- ferroelectric LiNbO3 (space group #161), Ir-for-Li substitution: DD-RSH-CAM Ir–O nearest-neighbour bond length for charge -3 1.99 angstrom, off-center displacement of Ir (charge state -3) 1.00 angstrom, Ir–O nearest-neighbour bond length for charge -4 1.97 angstrom, off-center displacement of Ir (charge state -4) 1.03 angstrom